Computed values

compound	system	theory	H-C distance at the transition state (a bond that the reaction forms) [Å]	Al-O distance at the transition state (a bond that the reaction forms) [Å]	O-H distance at the transition state (a bond that the reaction breaks) [Å]	Al-C distance at the transition state (a bond that the reaction breaks) [Å]	lower bound on the transition state's imaginary frequency [cm-1]
α-quartz SiO2(0001) at a geminal silanol density of 9.7 nm⁻²	reaction O-H* + AlMe3 → O-AlMe2* + CH4 (first ligand exchange), cell cross-section 1.44 nm² parallel to the surface	r²SCAN+rVV10	1.39	2.87	1.24	2.09	958